Computed values

Task: estimate the r2SCAN result for ScVPt$_6$ (space group P4/mmm, tetragonal).
Answer: V$_{zz}$(Sc) 0.21 ×10²¹ V/m², η$_Q$(Sc) 0.00, magnitude of the Sc quadrupole coupling constant 1.13 MHz, highest pure quadrupole resonance frequency of scandium 0.241 MHz, V$_{zz}$(V) -3.07 ×10²¹ V/m² and η$_Q$(V) 0.00

Task: estimate the r2SCAN result for ZrSi$_2$ (space group Cmmm, orthorhombic).
Answer: average Bader volume per Zr atom 13.9 Å3 and average Bader volume per Si atom 18.5 Å3

Task: estimate the r2SCAN + SOC result for C$_6$H$_4$MoN$_6$O$_8$Zn$_2$ (space group I$\bar{4}$2m, tetragonal).
Answer: spin splitting ΔE$_{VB}$ 0.00 meV and conduction-band spin splitting 0.00 meV

Task: estimate the r2SCAN result for Sc3AgC (space group Imma).
Answer: (ρλ)_max (worst transport axis) 34.9 ×10⁻¹⁶ Ω m²

Q: What does r2SCAN+U+rVV10 give for Hg$_3$FeO$_2$F$_6$ (space group R$\bar{3}$m, rhombohedral)?
A: The elastic tensor component C$_{11}$ is 140 GPa, the elastic tensor component C$_{12}$ is 82.6 GPa, the elastic tensor component C$_{13}$ is 47.6 GPa, the elastic tensor component C$_{33}$ is 114 GPa, the elastic tensor component C$_{44}$ is 13.3 GPa and the elastic tensor component C$_{14}$ is 1.5 GPa.

Task: estimate the r2SCAN result for Mg5RhCu4 (space group P4/mmm).
Answer: σ$_{abs}$/V for a small spherical nanoparticle in water at λ = 400–700 nm 18 μm²/μm³ and σ$_{abs}$/V for a small spherical nanoparticle in water at λ = 700–1350 nm 2.7 μm²/μm³

Q: What does r2SCAN+U give for KCrSnO$_4$ (space group Pm, monoclinic)?
A: The magnetic moment is 0.00 μB per atom.

Q: What does r2SCAN give for RuPd3Al4 (space group P4/mmm)?
A: The bandwidth of hyperbolic dispersion is 0.00 eV and the mean interband ε″ (800–2500 nm) is 28.

Q: What does r2SCAN give for La$_2$PtCu$_3$As$_4$ (space group P$\bar{4}$m2, tetragonal)?
A: The ε$_1$ at 633 nm is 3.9 and the imaginary part of the dielectric constant at a wavelength of 633 nm is 21.

Task: estimate the r2SCAN result for W$_3$Mo (space group Fm$\bar{3}$m, cubic).
Answer: heat of formation 0.00 eV atom⁻¹

Task: estimate the r2SCAN result for Pt$_8$Ge (space group I4/mmm, tetragonal).
Answer: unscreened plasma frequency 5.57 eV, v$_F$,rms 4.02 ×10⁵ m/s, ρλ 7.22 ×10⁻¹⁶ Ω m², minimum plasma frequency 5.46 eV, largest principal value of ω$_p$ 5.77 eV and resistivity–mean free path product along the best axis 6.70 ×10⁻¹⁶ Ω m²

Q: What does r2SCAN give for Y$_4$GaAl (space group C2/c, monoclinic)?
A: The site-projected magnetic moment of Al is -0.05 μB.